Formula & System & Method & Remark & ⁶⁹Ga isotropic hyperfine coupling [MHz] & Dipolar hyperfine coupling T(⁶⁹Ga) (A∥ = A_iso + 2T) [MHz] \\
\hline
GaN & (In_Ga–Cd_Ga) defect complex, charge +1, spin 1, about C1 symmetry, nucleus: Ga with 4 N at 1.93 to 1.95 Å, 5.19 Å from the atom with the most spin & PBEsol on HSE06 geometries & the isotropic part lacks core polarization & -22.0 & 0.84 \\